formula, method, crystal density [g/cm³], energy relative to competing phases [meV per atom], cohesive energy [eV/atom], density of states at the Fermi energy [per eV per atom]
L21 Co2TaAl, r2SCAN meta-GGA, 10.42, -102, 5.75, 0.19